Computed values

amorphous Si3N4 with 4.3 NH2 and 4.3 NH per nm², reaction [C4H7O2]* + Hf(NMe2)4 → NMe2* + [C4H7O2]Hf(NMe2)3 (Hf(NMe2)4 = tetrakis(dimethylamido)hafnium) at a full inhibitor layer of butanoic acid (bound by nPrCOOH + NH2* → C4H7O2* + NH3; 4.3 per nm²), 1.16 nm² cell, gas at 10 Pa by transition-state theory on optB88-vdW//r2SCAN+rVV10 (remark: not checked against measurements; from a constrained structure, not a true saddle; its edge-sharing tetrahedra may be unusually reactive; one patch of a glass that a learned potential made; the final products' energy is unknown; the slab has a lower form; with estimated vibrations) => log10 of net reaction events per site per second at 150 °C, disregarding competing reactions -54.0, log10 of net reaction events per site per second at 250 °C, disregarding competing reactions -45.0, log10 of net reaction events per site per second at 350 °C, disregarding competing reactions -38.8
NH3 adspecies on the Si termination of NbSi2(10-12) by detailed balance with unit sticking on rev-vdW-DF2 (remark: this method missed its lab check on binding energies) => log10 of the thermal desorption rate constant k_des in s⁻¹ at 200 °C 7.4, log10 of the thermal desorption rate constant k_des in s⁻¹ at 300 °C 8.8, log10 of the thermal desorption rate constant k_des in s⁻¹ at 400 °C 9.8
parallel-stacked 3-layer MoSe2 with an AbA BcB AbA sequence, sites labeled bottom to top, uppercase for anions and lowercase for cations by DFT (LDA) (remark: not checked against measurements) => van der Waals gap between the facing atomic planes of layers 1 and 2 from the bottom 3.040 Å, van der Waals gap between the facing atomic planes of layers 2 and 3 from the bottom 3.040 Å
amorphous In-Ga-Zn-O (In:Ga:Zn = 3:2:1), O atom (bonded to 1 In and 2 Ga at 1.86 to 2.17 Å), defect-free quenched configuration #1 by HSE06 on r2SCAN geometries (remark: such values missed their lab check; a learned potential made the glass) => ¹⁷O NMR quadrupolar coupling parameter C_Q 5.35 MHz